DFT results

3C-SiC in F-43m, Al on Si's site next to Al on Si's site, 3C polytype, charge -1, spin 1/2, about C2v symmetry, nucleus: C with 4 Si at 1.87 to 1.89 Å, 3.0 Å from the atom with the most spin, mean of 4 alike; PBEsol on HSE06 geometries; ¹³C isotropic hyperfine parameter a_iso 1.69 MHz; dipolar part of the ¹³C hyperfine interaction, (A∥ − A_iso)/2 2.54 MHz; net spin within the atom's Voronoi cell 0.022 electrons
diamond (C), S_{C}–Ge_{C} complex, charge -1, spin 1/2, about Cs symmetry, nucleus: C with 3 C at 1.50 Å and 1 S at 1.97 Å, with the most spin; r²SCAN on HSE06 geometries (remark: in a test radical the isotropic part was over 25% off the all-electron value); ¹³C isotropic hyperfine parameter a_iso 214 MHz; dipolar part of the ¹³C hyperfine interaction, (A∥ − A_iso)/2 37.9 MHz